DFT results

Crystal	Space group	System	Method	Remark	Result
fluorinated m-ZrO$_2$($\bar{1}$11), F areal density 18.0 × 10¹⁴ cm⁻²	-	ligand transfer F* + HBr → Br* + HF, which hands Br to a top Zr atom (originally bonded to 5 F and 3 O), 1.33 nm² cell	rev-vdW-DF2//r2SCAN+rVV10	not checked against measurements; the starting site has a lower form; the surface is metastable, as it has a lower form	energy of adsorption before the reaction step (negative if bound) -0.26 eV
alpha-quartz SiO2	P3221	Os on Si's site, net spin 3 μB at charge -1 and 2 μB at charge -2, in a metastable form at charge -1	DD-r2SCAN	-	ΔQ (-1/-2) 17.93 amu^½ Å; largest single-atom relaxation between charge states -1 and -2 1.37 angstrom
Mo(NMe2)4 adsorbed on TiN(111), with a full layer of NH in the places of the next N	-	coverage 1.08 per nm², intact	vdW-DF2	not checked against measurements; an idealized termination	adsorbate binding energy E$_b$ (more negative = stronger binding) -0.67 eV
amorphous HfO$_2$ surface with an OH density of 6.7 nm⁻²	-	reaction O-H* + Hf(MeCp)2Me(OMe) → O-Hf(MeCp)2(OMe)* + CH4 (Hf(MeCp)2Me(OMe) = methoxo(methyl)bis(methylcyclopentadienyl)hafnium) at a full inhibitor layer of acetylacetone (enol) (bound by Hacac + OH* → C5H7O2* + H2O; 3.3 per nm²), less one molecule per cell,, 1.19 nm² cell	r2SCAN+rVV10	an unconfirmed saddle; one patch of a glass that a learned potential made	Bader atomic charge of the O atom taking part in the reaction, at the transition state -1.30 e; Bader atomic charge of the H atom taking part in the reaction, at the transition state 0.50 e; Bader atomic charge of the Hf atom taking part in the reaction, at the transition state 2.38 e; Bader atomic charge of the C atom taking part in the reaction, at the transition state -0.44 e
OH⁻ formation from gaseous IrO$_2$(OH)$_2$ by electron-induced ion-pair dissociation, leaving IrO$_2$(OH)⁺	-	-	PBE0-D3(BJ)//ωB97X-D3(BJ)	not checked against measurements	thermochemical threshold at 0 K 10.36 eV
HCl on an AlN(0001) slab with OH on three out of four top Al atoms and H$_2$O on the others	-	coverage 1.00 per nm², intact	r2SCAN+rVV10	the slab has an unscreened polarization field; the surface is metastable, as it has a lower form; at best metastable, as a reacted form is lower in r2SCAN+rVV10	shortest donor-H-to-acceptor distance in Cl-H···O hydrogen bonds from the adsorbate 1.96 angstrom; maximum adsorption-induced Cl–H bond length change 0.015 angstrom
bilayer of GaSe-type Ga2SSe (Se-Ga-Ga-S from the bottom) on H-MoTe2 in AbA BaaB stacking	-	sites lettered from the bottom, anions in capitals, strained to a common lattice	optB86b-vdW	not checked against measurements	potential step ΔV (upper minus lower vacuum) -217.3 mV; rigid-layer shear mode frequency 15.2 cm⁻¹; interlayer breathing mode frequency in the rigid-layer approximation 26.8 cm⁻¹
gaseous HfCp2Br2⁺	-	doublet, cation of: dibromobis(cyclopentadienyl)hafnium	ωB97X-D3(BJ)	-	shortest Hf–C bond length (central atom to ligand) 2.489 angstrom; longest centre–ligand distance r$_{max}$(Hf–C) 2.564 angstrom; center–ligand internuclear distance R(Hf–Br) 2.487 angstrom; bromine–hafnium–bromine angle 99 °; Br-Hf-Cp angle (min.) 107 °; θ$_{max}$(Br–Hf–Cp) 110 °
reaction FeF$_2$(CO)(g) → FeF$_2$(g) + CO(g)	-	-	PBE0-D3(BJ)//ωB97X-D3(BJ)	not checked against measurements	dissociation energy at 0 K 0.47 eV
reduced-density amorphous InGaZnO$_4$ (ρ = 5.53 g cm⁻³)	-	O atom (bonded to 1 In and 2 Ga; 3.92 Å from the defect) at interstitial H (charge -1; as a hydroxyl; nearest metals Zn at 2.4 Å, Zn at 2.4 Å, Ga at 2.5 Å, In at 2.9 Å and Ga at 2.9 Å)	r2SCAN meta-GGA	such values missed their lab check; a learned potential made the glass; metals trap two of the electrons, and in HSE06 such forms are almost never as stable as charge +1; includes a lasting rearrangement of the glass	C_Q(¹⁷O) 4.43 MHz; quadrupolar asymmetry 0.38
gas-phase ion-pair formation e⁻ + WCl5(SMe2) → WCl5⁻ + Me2S⁺ + e⁻	-	-	ωB97M-V//ωB97X-D3(BJ)	not checked against measurements	thermochemical threshold at 0 K 5.96 eV
beta-Si3N4	P63/m	interstitial Si, net spin 1 μB at charge -3 and 0 μB at charge -4, in a metastable form at charge -3	r2SCAN meta-GGA	an unsure charge correction; such barriers missed their lab check, and real ones can be far lower	ΔE$_b$ for electron capture, q = -3 (classical, from potential energy curves along the configuration coordinate) 0.03 eV; Marcus-theory energy barrier to electron capture, initial charge -3 0.03 eV
Y-doped polar orthorhombic HfO$_2$ (Pca2₁) with Y on 6.25% of cation sites, compensating vacancies on 1.56% of O sites, and the dopants filling adjacent cation planes normal to b in turn	-	stress-free, Hf30Y2O63 cell, uniform polarization reversal through the tetragonal structure	DFT (PBEsol)	the same calculation in r2SCAN+rVV10 missed its lab check; real films switch at far lower fields	homogeneous-switching coercive field from the path's steepest slope, forward 15.2 MV/cm; backward-switching intrinsic E$_c$, from the steepest gradient of the energy–polarization path 12.4 MV/cm
reaction Al(acac)(CH3)2* → Al(CH3)2* + acac* on Al-terminated θ-CuAl2(001)	-	acac: acetylacetonate	harmonic transition-state theory on RPBE//rev-vdW-DF2	-	log10 k$_f$(200 °C) in s⁻¹ 2.8; log10 k$_f$(300 °C) in s⁻¹ 4.6; log10 k$_f$(400 °C) in s⁻¹ 5.8; log10 γ at 300 °C, γ = reaction probability per gas-surface collision -14.0
reactant complex of the gas-phase reaction HfCp2Cl2 + Si(OH)(CH3)(OSiH3)2 → Hf(OSi(CH3)(OSiH3)2)CpCl2 + CpH	-	singlet; second reactant: a molecular model of a silanol beside a methyl; surface modeled: a low-k organosilicate	ωB97X-D3(BJ)	-	H–C distance (bond formed in the reaction) 3.11 angstrom; bond order (Mayer) of the H–C bond formed on going from reactants to products 0.00
MoF$_2$* → MoF* + F* on Mo(110) precovered with 6.2 I/nm²	-	1.12 nm² cell	harmonic transition-state theory on r2SCAN+rVV10//rev-vdW-DF2	the same calculation in rev-vdW-DF2 missed its lab check on clean surfaces' barriers; the saddle has no imaginary mode on a rigid slab	log10 k$_f$(200 °C) in s⁻¹ 8.0; log10 k$_f$(300 °C) in s⁻¹ 8.9; log10 k$_f$(400 °C) in s⁻¹ 9.5; log10 of the reverse rate coefficient in s⁻¹ per surface site at 300 °C, for unit coverages of the reacting species 7.3